Formula & Space group & Case & Method & Remark & Result & experiment \\
\hline
CuGa2AsS2 & I-4m2 & - & r2SCAN & - & formation enthalpy -0.59 eV/atom & - \\
CdZnSe2 & P-4m2 & - & DD-r2SCANH with spin-orbit coupling & - & lowest direct band-to-band transition energy minus band gap in DD-r2SCANH 0.00 eV & - \\
rhombohedral Hf$_4$RbS$_8$ & R$\bar{3}$m & neutral vacant sulfur site, S-rich chemical potentials & r2SCAN+rVV10 & - & formation enthalpy 4.45 eV & - \\
monoclinic Cd$_2$MgTe$_3$ & Cc & - & r2SCAN & - & bulk modulus K 39 GPa & - \\
monoclinic Ce$_3$O$_{14}$Th$_4$ & C2/m & - & r2SCAN & - & degree of elongation of the equilibrium particle shape 1.002; degree of flatness of the equilibrium particle shape 1; percentage area of the main crystallographic form in the equilibrium habit 50 %; weighted surface energy γ̄ (Wulff shape) 0.91 J m⁻²; ΔE$_f$ (5 nm particle) -3.868 eV/atom; sphericity Ψ of the equilibrium particle shape 0.85 & - \\
cubic BLiSi & F$\bar{4}$3m & - & HSE06 & - & calculated E$_g$ 0.68 eV & - \\
Ti3VN4 & Pm-3m & - & r2SCAN & - & shear modulus μ 202 GPa; modulus of elasticity 492 GPa & - \\
orthorhombic Sc$_5$Sn$_4$(101) slab & Pnma & - & r2SCAN & - & WF 4.08 eV & - \\
Sr2ZnGe2O7 & P-421m & - & r2SCAN+rVV10 & - & formation enthalpy -2.44 eV/atom & - \\
U8AlSb8Te7 & I4mm & - & r2SCAN+rVV10 & - & calculated density 9.08 g/cm³; energy above the convex hull of competing phases 98 meV atom⁻¹; energy of cohesion 4.59 eV/atom; DOS at the Fermi level 0.53 per eV per atom & - \\
monoclinic Ge$_4$(CO$_3$)Br$_6$·H$_2$O & P2$_1$/m & - & r2SCAN+rVV10 & - & volume 19.8 Å^3/atom & - \\
tetragonal O$_2$Si & I$\bar{4}$2d & - & AFQMC on cohesion (with the RPA's size correction) & - & AFQMC atomization energy per atom 6.47 eV/atom; correlation fraction of the cohesive energy (E$_{coh}$^corr/E$_{coh}$) 29 % & O2Si (phase not stated): cohesive energy 6.43 eV per atom (heats of formation) \\
orthorhombic AsErSe & Pnma & - & vdW-DF3-opt2 & - & formation enthalpy -1.49 eV/atom & - \\
K4P2O7 & P63/mmc & (10-10) surface & r2SCAN & the crystal distorts in a learned potential & electron affinity χ from a semilocal functional -0.05 eV; E$_{vac}$ − E$_{VBM}$ (semilocal DFT) 4.31 eV & - \\
YOS & Cmce & - & r2SCAN & - & magnetization M 0.00 Bohr magnetons per atom & - \\
HfPt2 & Cmcm & - & r2SCAN & - & calculated density 18.32 g/cm³; energy above the convex hull of competing phases 62 meV atom⁻¹; energy of cohesion 7.02 eV/atom; DOS at the Fermi level 0.56 per eV per atom & - \\
KCaBr3 & Cmcm & - & r2SCAN & - & volume 32.3 Å^3/atom & - \\
monoclinic GeHgNa(11$\bar{1}$) slab & P2$_1$/c & - & r2SCAN & - & WF 3.59 eV & - \\
monoclinic InO$_9$V$_3$ & C2/c & element: O, face: (0 1 0) & r2SCAN+U & - & O vacancy formation energy E$_{vac}$ at the surface 3.21 eV & - \\
monoclinic C$_4$Hf$_2$Ti$_3$ & C2/m & - & r2SCAN & - & calculated density 8.26 g/cm³; energy above the convex hull of competing phases 51 meV atom⁻¹; energy of cohesion 7.30 eV/atom; DOS at the Fermi level 0.25 per eV per atom & - \\
tetragonal Si$_3$W$_5$(001) slab & - & - & r2SCAN & - & γ$_{surf}$ 2.43 J m⁻² & - \\
CaMg8Cu4 & I4/mmm & - & r2SCAN & - & magnetization M 0.00 Bohr magnetons per atom & - \\
monoclinic O$_{64}$SbSi$_{31}$ & C2 & - & r2SCAN & - & volume 14.6 Å^3/atom & - \\
cubic In$_3$O$_6$Sc(111) slab & Ia$\bar{3}$ & - & r2SCAN & - & IP 6.35 eV & - \\